{"formula": "PtGeTe", "sg": "P213", "case": "(001) surface, 12.5 Å film", "xc": "hybrid DFT (HSE06)", "calculated minimum direct band gap [eV]": 0.379}
{"formula": "ordered Mg0.5Cd0.25Zn0.25Se (11-20)", "sg": "P3m1", "case": "6.3-Å-thick slab", "xc": "DFT (r2SCAN)", "surface energy σ [J/m2]": 0.43}
{"formula": "K1 Sb1 Sr1 (10-10)", "sg": "P63/mmc", "case": "20.0-Å-thick slab", "xc": "hybrid DFT (HSE06)", "calculated energy gap [eV]": 0.00}
{"formula": "Bi2 Cu1 Ti4 (101)", "sg": "I4/mcm", "case": "8.7-Å-thick slab", "xc": "DFT (r2SCAN)", "electronic DOS in a window of about ±0.2 eV centered on the Fermi energy [states/eV per atom]": 1.186}
{"formula": "Ca3 Ga3 Ni2", "sg": "P-1", "case": "neutral Ga-on-Ni antisite, calculated in a cell of 32 atoms", "xc": "vdW-DF2", "electronic DOS in a window of about ±0.4 eV centered on the Fermi energy [states/eV per atom]": 0.545}
{"formula": "As1 C2 Hf4 Te1", "sg": "P-6m2", "case": "substitutional Ti on the Hf site (site 1 of 2), site fraction 1/16", "xc": "DFT-PBEsol", "electronic DOS in a window of about ±0.4 eV centered on the Fermi energy [states/eV per atom]": 0.346}
{"formula": "Co1 Mn1 Ni6 Pt1", "sg": "Cm", "xc": "DFT-PBEsol", "magnetic moment [μB/atom]": 0.98}
{"formula": "Ag5Pb2O6", "sg": "P-31m", "xc": "vdW-DF3-opt1", "electronic DOS in a window of about ±0.4 eV centered on the Fermi energy [states/eV per atom]": 0.111}